First-principles data

Within r²SCAN on r²SCAN+rVV10 geometries, a C atom (bonded to H, 2 C and Pt) of intact adsorbed Pt(MeCp)Me3 on bare NiSi(010), in the setting Pnma, whose b is the shortest axis (coverage 0.89 per nm²) (remark: the thin slab distorts; the surface is metastable, as it has a lower form; partly dissociated, with a bond stretched by over 18%; at best metastable, as a reacted form is lower) is found to have a Bader charge of C (ground state) of -0.27 e, a Bader charge of C (with the core hole, counting its charge) of -1.23 e and an adsorbate's gain of Bader electrons with the core hole (which overstates the charge transfer) of 0.69.